Computed values

1. CeSeSI₂ [C2/m, No. 12]: r²SCAN+rVV10 field gradient Vzz (Se) 49.1 ×10²¹ V/m², field gradient's asymmetry (Se) 0.07, field gradient Vzz (S) 19.9 ×10²¹ V/m², field gradient's asymmetry (S) 0.05, quadrupole coupling size (S) 33.4 MHz, highest NQR line (S) 16.7 MHz
2. MoPd₆Au [P4/mmm, No. 123]: DFT (r2SCAN) field gradient Vzz (Mo) 1.88 ×10²¹ V/m², field gradient's asymmetry (Mo) 0.00, quadrupole coupling size (Mo) 1.00 MHz, highest NQR line (Mo) 0.300 MHz
3. Zn4MnTe4Se [I-4]: r²SCAN+rVV10 field gradient Vzz (Zn) -0.74 ×10²¹ V/m², field gradient's asymmetry (Zn) 0.40, quadrupole coupling size (Zn) 2.20 MHz, highest NQR line (Zn) 0.640 MHz, field gradient Vzz (Mn) -0.127 ×10²¹ V/m², field gradient's asymmetry (Mn) 0.00
4. Zr3As2P [P-3m1]: DFT (r2SCAN) field gradient Vzz (As) -0.07 ×10²¹ V/m², field gradient's asymmetry (As) 0.00, quadrupole coupling size (As) 0.497 MHz, highest NQR line (As) 0.249 MHz, field gradient Vzz (P) 0.11 ×10²¹ V/m², field gradient's asymmetry (P) 0.00
5. KNdGeS₄ [P2₁, No. 4]: r²SCAN+rVV10 field gradient Vzz (K) 0.83 ×10²¹ V/m², field gradient's asymmetry (K) 0.23, quadrupole coupling size (K) 1.21 MHz, highest NQR line (K) 0.610 MHz, field gradient Vzz (Ge) -3.03 ×10²¹ V/m², field gradient's asymmetry (Ge) 0.56
6. V₂RuPd₆ [C2/m, No. 12]: DFT (r2SCAN) field gradient Vzz (V) 1.30 ×10²¹ V/m², field gradient's asymmetry (V) 0.83, quadrupole coupling size (V) 1.64 MHz, highest NQR line (V) 0.325 MHz, field gradient Vzz (Ru) -4.53 ×10²¹ V/m², field gradient's asymmetry (Ru) 0.01
7. Ni4InSe8 [F-43m]: DFT (r2SCAN) field gradient Vzz (Ni) -0.49 ×10²¹ V/m², field gradient's asymmetry (Ni) 0.00, quadrupole coupling size (Ni) 1.92 MHz, highest NQR line (Ni) 0.960 MHz, field gradient Vzz (In) 0.00 ×10²¹ V/m²
8. Na₃MgHP₂O₈ [P1̄, No. 2]: DFT (r2SCAN) field gradient Vzz (Mg) -0.85 ×10²¹ V/m², field gradient's asymmetry (Mg) 0.29, quadrupole coupling size (Mg) 4.11 MHz, highest NQR line (Mg) 1.21 MHz, field gradient Vzz (H) -0.34 ×10²¹ V/m², field gradient's asymmetry (H) 0.94
9. La4SnP2 [I-42d]: r²SCAN+rVV10 field gradient Vzz (P) 3.33 ×10²¹ V/m², field gradient's asymmetry (P) 0.14
10. ScNb₃Mn₈ [Cm, No. 8]: DFT (r2SCAN) field gradient Vzz (Sc) 0.77 ×10²¹ V/m², field gradient's asymmetry (Sc) 0.91, quadrupole coupling size (Sc) 4.09 MHz, highest NQR line (Sc) 0.798 MHz
11. ordered Sr₀.₅Ca₀.₅CdO₂ [Cmmm, No. 65]: DFT (r2SCAN) field gradient Vzz (Sr) 2.50 ×10²¹ V/m², field gradient's asymmetry (Sr) 0.42, quadrupole coupling size (Sr) 18.4 MHz, highest NQR line (Sr) 3.02 MHz, field gradient Vzz (Ca) 0.77 ×10²¹ V/m², field gradient's asymmetry (Ca) 0.72
12. C16H32Co3N6O16S2 [P-1]: r²SCAN+rVV10 field gradient Vzz (S) -1.20 ×10²¹ V/m², field gradient's asymmetry (S) 0.99, quadrupole coupling size (S) 2.02 MHz, highest NQR line (S) 1.16 MHz